When substitutional B on the F site in α-calcium fluoride is calculated with HSE06 hybrid DFT (remark: this charge state isn't settled), the distance from the B atom to its nearest neighbour, F (charge 0) is 1.57 Å, the displacement of the B atom from the lattice site (charge 0) is 0.59 Å, the distance from the B atom to its nearest neighbour, Ca (charge -2) is 2.33 Å, the displacement of the B atom from the lattice site (charge -2) is 0.46 Å, the distance from the B atom to its nearest neighbour, Ca (charge -4) is 2.37 Å and the displacement of the B atom from the lattice site (charge -4) is 0.95 Å.